Relaxed structures from a DFT study of interstitial Ar at the 30° Shockley partial in Si (Fd-3m)

They can include metastable forms and reference structures, such as a clean host or a free molecule. Learned potentials proposed many of the starting structures, and made any amorphous part.

The defect in the perfect supercell (ArSi576, charge -1, net moment 1 μB), relaxed in r2SCAN:
577
Lattice="20.0042 -18.8602 0 20.0042 18.8602 0 0 0 15.3993" pbc="T T T"
Si 20.003 -16.499 0.001
Si 22.225 -15.718 0.001
Si 22.229 -13.359 0.002
Si 15.565 -13.333 0.002
Si 17.791 -12.558 0
Si 24.451 -12.578 0
Si 11.112 -10.203 0
Si 17.79 -10.204 0
Si 24.454 -10.216 0.004
Si 13.337 -9.422 0
Si 20.014 -9.426 -0.001
Si 13.338 -7.067 -0.001
Si 20.017 -7.071 -0.002
Si 8.885 -6.284 -0.001
Si 15.563 -6.287 -0.001
Si 8.886 -3.929 -0.001
Si 15.564 -3.932 -0.001
Si 22.239 -3.929 -0.001
Si 17.789 -3.151 0
Si 4.432 -3.147 -0.002
Si 11.111 -3.148 -0.001
Si 24.462 -3.142 -0.001
Si 4.435 -0.792 -0.001
Si 11.112 -0.793 -0.001
Si 17.788 -0.796 0
Si 24.457 -0.783 0
Si 37.781 -0.78 -0.001
Si 6.659 -0.012 0
Si 13.337 -0.012 -0.001
Si 20.009 -0.005 0
Si 26.676 0.011 0.003
Si 33.344 0.061 0.008
Si 6.659 2.341 0
Si 13.337 2.342 0
Si 20.006 2.353 0
Si 26.672 2.37 0.002
Si 33.346 2.408 0.008
Si 8.884 3.118 0.001
Si 15.564 3.118 0.002
Si 22.228 3.143 0
Si 28.887 3.177 0.006
Si 35.573 3.177 0.002
Si 8.882 5.469 -0.001
Si 15.563 5.469 0.006
Si 22.224 5.501 0
Si 28.889 5.528 0.001
Si 11.107 6.24 0.01
Si 17.778 6.275 0.002
Si 24.445 6.291 0
Si 31.116 6.303 0
Si 11.113 8.586 0
Si 17.775 8.633 0.002
Si 24.443 8.648 0
Si 19.995 9.424 0.001
Si 26.664 9.44 0
Si 26.664 11.795 -0.001
Si 22.212 12.57 -0.001
Si 20 18.859 0.003
Si 31.066 -2.908 0.087
Si 31.075 -0.595 0.073
Si 13.375 9.252 0.064
Si 13.377 11.567 0.069
Si 18.893 -15.711 1.925
Si 18.895 -13.354 1.925
Si 25.562 -13.366 1.925
Si 14.45 -12.555 1.927
Si 21.117 -12.572 1.926
Si 14.45 -10.202 1.926
Si 21.118 -10.215 1.926
Si 27.787 -10.226 1.92
Si 9.998 -9.42 1.924
Si 16.675 -9.424 1.925
Si 23.34 -9.432 1.926
Si 9.999 -7.066 1.924
Si 16.677 -7.069 1.924
Si 23.351 -7.073 1.923
Si 30.015 -7.093 1.916
Si 12.224 -6.285 1.924
Si 18.903 -6.29 1.923
Si 25.577 -6.291 1.917
Si 32.234 -6.305 1.881
Si 5.546 -3.928 1.923
Si 12.225 -3.931 1.924
Si 18.904 -3.936 1.923
Si 25.579 -3.93 1.921
Si 32.23 -3.918 1.886
Si 14.45 -3.15 1.924
Si 7.772 -3.147 1.924
Si 21.126 -3.146 1.924
Si 27.806 -3.143 1.912
Si 34.445 -3.126 1.921
Si 1.107 -0.787 1.925
Si 7.774 -0.793 1.925
Si 14.451 -0.795 1.924
Si 21.122 -0.789 1.924
Si 27.784 -0.774 1.93
Si 34.447 -0.764 1.923
Si 3.329 -0.003 1.925
Si 9.999 -0.013 1.926
Si 16.676 -0.016 1.926
Si 23.343 0 1.925
Si 36.672 0.01 1.923
Si 10 2.34 1.926
Si 16.676 2.338 1.928
Si 3.332 2.355 1.925
Si 23.34 2.358 1.925
Si 36.674 2.369 1.924
Si 5.554 3.137 1.925
Si 12.226 3.117 1.93
Si 18.895 3.135 1.926
Si 25.56 3.151 1.927
Si 32.225 3.178 1.934
Si 12.23 5.467 1.932
Si 18.892 5.493 1.927
Si 25.558 5.509 1.926
Si 32.228 5.529 1.93
Si 7.781 6.275 1.922
Si 21.112 6.284 1.926
Si 27.777 6.306 1.928
Si 21.11 8.643 1.925
Si 27.778 8.66 1.925
Si 10.01 9.403 1.917
Si 16.668 9.415 1.931
Si 23.331 9.431 1.925
Si 16.649 11.783 1.91
Si 23.327 11.788 1.924
Si 18.875 12.567 1.922
Si 25.549 12.578 1.923
Si 18.875 14.928 1.917
Si 21.1 15.714 1.921
Si 29.967 0.113 1.994
Si 29.985 2.445 1.96
Si 14.47 6.202 1.96
Si 14.485 8.534 1.987
Si 20.002 -16.501 3.849
Si 22.225 -15.717 3.849
Si 15.558 -13.351 3.85
Si 22.229 -13.36 3.849
Si 17.782 -12.569 3.85
Si 24.452 -12.576 3.849
Si 17.784 -10.213 3.85
Si 24.455 -10.218 3.849
Si 26.68 -9.437 3.846
Si 13.337 -7.067 3.85
Si 20.013 -7.075 3.849
Si 26.683 -7.078 3.846
Si 8.885 -6.283 3.849
Si 15.563 -6.288 3.849
Si 22.237 -6.29 3.848
Si 28.907 -6.295 3.841
Si 8.886 -3.929 3.849
Si 15.565 -3.934 3.849
Si 22.239 -3.932 3.848
Si 28.904 -3.934 3.843
Si 35.553 -3.929 3.844
Si 17.791 -3.156 3.848
Si 4.434 -3.143 3.848
Si 11.111 -3.149 3.85
Si 24.463 -3.145 3.847
Si 31.123 -3.145 3.83
Si 4.441 -0.786 3.85
Si 17.79 -0.803 3.847
Si 37.779 -0.783 3.848
Si 6.665 -0.004 3.85
Si 20.009 -0.007 3.849
Si 40.003 0.001 3.849
Si 6.667 2.353 3.849
Si 20.007 2.351 3.85
Si 8.891 3.135 3.849
Si 22.227 3.142 3.85
Si 35.561 3.152 3.85
Si 8.894 5.493 3.848
Si 22.225 5.501 3.849
Si 11.119 6.272 3.849
Si 24.445 6.292 3.85
Si 11.119 8.631 3.847
Si 24.445 8.65 3.849
Si 13.341 9.415 3.847
Si 26.664 9.445 3.847
Si 13.327 11.786 3.829
Si 19.992 11.786 3.848
Si 26.663 11.799 3.848
Si 15.548 12.57 3.841
Si 22.215 12.573 3.849
Si 22.215 14.931 3.847
Si 17.771 15.718 3.846
Si 11.111 -10.199 3.851
Si 13.336 -9.421 3.85
Si 20.007 -9.431 3.85
Si 11.113 -0.795 3.85
Si 24.451 -0.786 3.853
Si 31.114 -0.774 3.851
Si 13.339 -0.017 3.852
Si 26.67 0.004 3.854
Si 33.336 0.013 3.85
Si 13.341 2.336 3.854
Si 26.67 2.366 3.853
Si 33.336 2.372 3.851
Si 15.571 3.101 3.865
Si 28.876 3.197 3.877
Si 15.575 5.448 3.876
Si 28.882 5.544 3.865
Si 17.782 6.277 3.853
Si 31.113 6.308 3.854
Si 17.783 8.64 3.852
Si 20.003 9.427 3.853
Si 18.891 -15.714 5.774
Si 18.894 -13.357 5.774
Si 25.564 -13.362 5.774
Si 14.446 -12.565 5.774
Si 21.117 -12.574 5.774
Si 14.447 -10.209 5.774
Si 21.12 -10.217 5.774
Si 27.79 -10.221 5.774
Si 9.996 -9.416 5.775
Si 16.671 -9.428 5.774
Si 23.343 -9.433 5.774
Si 9.998 -7.063 5.774
Si 16.675 -7.072 5.774
Si 23.348 -7.075 5.774
Si 30.012 -7.08 5.772
Si 12.224 -6.285 5.774
Si 18.9 -6.292 5.774
Si 25.573 -6.292 5.773
Si 32.234 -6.296 5.772
Si 5.548 -3.926 5.773
Si 12.225 -3.931 5.774
Si 18.903 -3.937 5.774
Si 25.572 -3.933 5.774
Si 32.225 -3.93 5.77
Si 14.451 -3.154 5.774
Si 7.773 -3.144 5.774
Si 21.126 -3.149 5.774
Si 27.795 -3.146 5.774
Si 34.446 -3.141 5.772
Si 1.106 -0.786 5.774
Si 7.777 -0.788 5.774
Si 14.453 -0.801 5.774
Si 21.119 -0.791 5.775
Si 27.788 -0.786 5.775
Si 34.445 -0.78 5.774
Si 3.329 0 5.774
Si 10.002 -0.006 5.774
Si 16.682 -0.033 5.775
Si 23.338 -0.001 5.776
Si 30.009 0.007 5.777
Si 36.669 0.004 5.774
Si 10.003 2.35 5.774
Si 16.686 2.315 5.777
Si 3.333 2.357 5.774
Si 23.337 2.357 5.775
Si 30.003 2.372 5.776
Si 36.671 2.363 5.774
Si 5.556 3.14 5.774
Si 12.228 3.13 5.774
Si 18.897 3.134 5.775
Si 25.556 3.149 5.776
Si 32.225 3.158 5.775
Si 12.228 5.486 5.774
Si 18.897 5.494 5.776
Si 25.556 5.509 5.775
Si 32.226 5.515 5.774
Si 7.784 6.28 5.774
Si 14.45 6.273 5.775
Si 21.116 6.285 5.775
Si 27.767 6.327 5.777
Si 14.441 8.639 5.776
Si 21.118 8.644 5.775
Si 27.773 8.675 5.776
Si 10.011 9.42 5.773
Si 16.665 9.425 5.775
Si 23.336 9.433 5.775
Si 16.657 11.786 5.773
Si 23.33 11.791 5.774
Si 18.88 12.572 5.774
Si 25.551 12.579 5.774
Si 18.882 14.931 5.773
Si 21.105 15.717 5.773
Si 20.002 -16.501 7.698
Si 22.225 -15.717 7.698
Si 15.558 -13.351 7.698
Si 22.229 -13.36 7.698
Si 17.782 -12.569 7.698
Si 24.452 -12.577 7.699
Si 11.11 -10.2 7.697
Si 17.783 -10.213 7.697
Si 24.454 -10.219 7.698
Si 13.336 -9.422 7.698
Si 20.007 -9.431 7.697
Si 26.678 -9.437 7.701
Si 13.337 -7.068 7.699
Si 20.013 -7.075 7.698
Si 26.682 -7.078 7.7
Si 8.885 -6.282 7.7
Si 15.563 -6.289 7.699
Si 22.237 -6.29 7.699
Si 28.906 -6.296 7.703
Si 8.886 -3.928 7.699
Si 15.565 -3.934 7.7
Si 22.239 -3.933 7.7
Si 28.904 -3.935 7.703
Si 35.554 -3.929 7.699
Si 17.791 -3.157 7.701
Si 4.435 -3.143 7.699
Si 11.111 -3.148 7.698
Si 24.463 -3.147 7.701
Si 31.123 -3.143 7.708
Si 4.441 -0.786 7.698
Si 11.113 -0.794 7.698
Si 17.791 -0.805 7.702
Si 24.452 -0.787 7.698
Si 31.114 -0.775 7.703
Si 37.78 -0.783 7.699
Si 6.665 -0.003 7.698
Si 13.339 -0.016 7.696
Si 20.009 -0.007 7.7
Si 26.673 0.001 7.699
Si 33.336 0.012 7.698
Si 40.003 0.001 7.698
Si 13.341 2.337 7.695
Si 6.668 2.353 7.698
Si 20.008 2.351 7.7
Si 26.671 2.363 7.698
Si 33.336 2.371 7.698
Si 8.891 3.136 7.699
Si 15.57 3.107 7.687
Si 22.227 3.142 7.701
Si 28.881 3.187 7.681
Si 35.561 3.152 7.699
Si 8.894 5.493 7.7
Si 15.571 5.456 7.68
Si 22.226 5.501 7.701
Si 28.884 5.536 7.688
Si 11.119 6.273 7.699
Si 17.781 6.28 7.697
Si 24.445 6.292 7.7
Si 31.113 6.306 7.695
Si 11.119 8.632 7.7
Si 17.781 8.642 7.699
Si 24.445 8.65 7.7
Si 13.342 9.415 7.705
Si 20.002 9.428 7.696
Si 26.663 9.447 7.703
Si 13.328 11.783 7.713
Si 19.992 11.787 7.7
Si 26.663 11.8 7.701
Si 15.548 12.57 7.705
Si 22.215 12.574 7.699
Si 22.215 14.931 7.699
Si 17.772 15.718 7.699
Si 18.893 -15.711 9.623
Si 18.895 -13.354 9.622
Si 25.562 -13.366 9.623
Si 14.449 -12.557 9.621
Si 21.117 -12.572 9.622
Si 14.45 -10.203 9.622
Si 21.118 -10.215 9.621
Si 27.786 -10.226 9.626
Si 9.998 -9.42 9.624
Si 16.675 -9.425 9.623
Si 23.34 -9.433 9.622
Si 9.999 -7.066 9.624
Si 16.677 -7.07 9.624
Si 23.349 -7.074 9.624
Si 30.013 -7.094 9.627
Si 12.224 -6.285 9.624
Si 18.903 -6.291 9.625
Si 25.575 -6.294 9.629
Si 5.546 -3.927 9.624
Si 12.225 -3.93 9.623
Si 18.904 -3.936 9.626
Si 25.578 -3.932 9.627
Si 32.234 -3.926 9.642
Si 14.45 -3.15 9.623
Si 7.771 -3.147 9.623
Si 21.126 -3.147 9.624
Si 27.805 -3.148 9.636
Si 34.447 -3.127 9.622
Si 1.108 -0.787 9.622
Si 7.774 -0.792 9.623
Si 14.451 -0.796 9.623
Si 21.122 -0.789 9.625
Si 27.787 -0.779 9.623
Si 34.448 -0.765 9.624
Si 3.33 -0.002 9.622
Si 9.999 -0.012 9.622
Si 16.676 -0.016 9.623
Si 23.344 -0.001 9.624
Si 36.672 0.01 9.624
Si 29.978 0.09 9.579
Si 10.001 2.342 9.622
Si 16.676 2.338 9.62
Si 3.332 2.355 9.622
Si 23.34 2.358 9.624
Si 29.989 2.427 9.599
Si 36.674 2.368 9.624
Si 5.555 3.137 9.623
Si 12.227 3.118 9.618
Si 18.894 3.135 9.623
Si 25.56 3.151 9.623
Si 32.225 3.175 9.616
Si 12.231 5.469 9.616
Si 18.892 5.493 9.623
Si 25.558 5.508 9.623
Si 32.228 5.527 9.619
Si 14.466 6.218 9.596
Si 7.781 6.276 9.626
Si 21.112 6.285 9.624
Si 27.777 6.306 9.621
Si 14.474 8.554 9.583
Si 21.109 8.643 9.624
Si 27.778 8.66 9.623
Si 10.008 9.402 9.628
Si 16.664 9.418 9.62
Si 23.33 9.432 9.624
Si 16.649 11.786 9.637
Si 23.327 11.789 9.624
Si 18.875 12.568 9.625
Si 25.549 12.579 9.625
Si 18.877 14.93 9.628
Si 21.101 15.715 9.625
Si 32.231 -6.3 9.653
Si 20.001 -18.859 11.545
Si 20.004 -16.498 11.547
Si 22.226 -15.718 11.546
Si 22.229 -13.359 11.546
Si 15.564 -13.336 11.546
Si 17.79 -12.559 11.548
Si 24.45 -12.579 11.547
Si 11.112 -10.202 11.548
Si 17.789 -10.205 11.548
Si 24.452 -10.218 11.544
Si 13.337 -9.422 11.548
Si 20.013 -9.427 11.549
Si 13.338 -7.067 11.548
Si 20.017 -7.071 11.549
Si 8.885 -6.284 11.549
Si 15.563 -6.287 11.549
Si 22.24 -6.287 11.55
Si 8.886 -3.929 11.548
Si 15.564 -3.932 11.549
Si 22.24 -3.93 11.549
Si 17.789 -3.151 11.549
Si 4.432 -3.147 11.549
Si 11.111 -3.148 11.548
Si 24.463 -3.142 11.549
Si 31.077 -2.985 11.469
Si 4.436 -0.792 11.549
Si 11.112 -0.793 11.548
Si 17.788 -0.796 11.549
Si 24.457 -0.784 11.549
Si 37.783 -0.776 11.549
Si 31.089 -0.653 11.5
Si 6.66 -0.011 11.548
Si 13.337 -0.012 11.548
Si 20.009 -0.005 11.549
Si 26.677 0.011 11.547
Si 33.344 0.053 11.54
Si 6.66 2.342 11.548
Si 13.337 2.342 11.548
Si 20.006 2.353 11.549
Si 26.673 2.369 11.547
Si 33.344 2.402 11.54
Si 8.884 3.121 11.547
Si 15.564 3.117 11.546
Si 22.228 3.143 11.549
Si 28.887 3.178 11.543
Si 35.571 3.173 11.546
Si 8.883 5.472 11.549
Si 15.563 5.467 11.541
Si 22.224 5.501 11.549
Si 28.889 5.529 11.547
Si 11.108 6.245 11.536
Si 17.778 6.275 11.547
Si 24.445 6.291 11.549
Si 31.116 6.303 11.548
Si 11.113 8.592 11.546
Si 17.774 8.633 11.546
Si 24.443 8.648 11.549
Si 13.36 9.309 11.508
Si 19.994 9.425 11.548
Si 26.665 9.439 11.549
Si 13.361 11.641 11.498
Si 19.99 11.783 11.549
Si 26.664 11.794 11.549
Si 22.212 12.57 11.549
Si 22.212 14.927 11.549
Si 26.673 -9.444 11.551
Si 26.698 -7.077 11.552
Si 28.93 -6.308 11.567
Si 28.919 -3.931 11.569
Si 35.531 -3.922 11.555
Si 15.523 12.563 11.564
Si 17.757 15.717 11.553
Si 18.92 -15.676 13.473
Si 25.532 -13.405 13.473
Si 18.912 -13.328 13.474
Si 14.45 -12.558 13.473
Si 21.132 -12.557 13.474
Si 27.717 -10.316 13.474
Si 14.45 -10.204 13.473
Si 21.13 -10.204 13.473
Si 9.998 -9.421 13.474
Si 16.675 -9.424 13.473
Si 23.352 -9.425 13.473
Si 29.936 -7.265 13.47
Si 9.999 -7.066 13.474
Si 16.677 -7.069 13.473
Si 23.358 -7.069 13.474
Si 12.224 -6.285 13.473
Si 18.902 -6.288 13.474
Si 25.583 -6.287 13.473
Si 5.547 -3.929 13.473
Si 12.225 -3.93 13.473
Si 18.902 -3.933 13.474
Si 25.576 -3.928 13.474
Si 7.772 -3.147 13.473
Si 14.45 -3.149 13.474
Si 21.126 -3.145 13.474
Si 27.793 -3.125 13.474
Si 34.539 -2.96 13.469
Si 32.228 -2.595 13.462
Si 1.096 -0.795 13.473
Si 7.774 -0.792 13.473
Si 14.45 -0.795 13.473
Si 21.122 -0.788 13.474
Si 27.789 -0.764 13.475
Si 34.517 -0.634 13.473
Si 3.318 -0.015 13.474
Si 9.999 -0.011 13.473
Si 16.676 -0.015 13.474
Si 23.344 0.001 13.474
Si 29.998 0.059 13.475
Si 36.736 0.095 13.475
Si 3.316 2.337 13.473
Si 10 2.344 13.473
Si 16.675 2.339 13.474
Si 23.34 2.359 13.474
Si 29.996 2.407 13.472
Si 36.708 2.43 13.474
Si 5.535 3.109 13.473
Si 12.225 3.126 13.473
Si 18.894 3.136 13.474
Si 25.561 3.15 13.474
Si 32.229 3.169 13.473
Si 12.225 5.479 13.472
Si 18.889 5.494 13.474
Si 25.558 5.508 13.474
Si 32.229 5.523 13.473
Si 7.74 6.211 13.474
Si 14.46 6.241 13.472
Si 21.111 6.284 13.474
Si 27.777 6.306 13.474
Si 14.449 8.588 13.473
Si 21.108 8.642 13.474
Si 27.777 8.659 13.474
Si 9.937 9.274 13.472
Si 16.66 9.402 13.474
Si 23.33 9.43 13.474
Si 12.226 11.03 13.467
Si 16.654 11.766 13.473
Si 23.327 11.788 13.473
Si 18.873 12.564 13.473
Si 25.55 12.575 13.474
Si 18.871 14.922 13.473
Si 21.095 15.709 13.473
Ar 32.188 -5.13 13.715
Si 26.675 -9.44 15.396
Si 26.703 -7.071 15.393
Si 22.24 -6.286 15.397
Si 28.936 -6.299 15.376
Si 28.929 -3.916 15.378
Si 35.522 -3.929 15.386
Si 19.99 11.783 15.397
Si 15.516 12.549 15.381
Si 22.212 14.927 15.397
Si 17.751 15.711 15.391
